| Crystal | Symmetry | Method | Computed bandgap energy [eV] |
|---|---|---|---|
| C4N4O4Si | P2_1/c, monoclinic | r²SCAN+D3(BJ) | 6.29 |
| AmP | Fm-3m | HSE06 | 0.00 |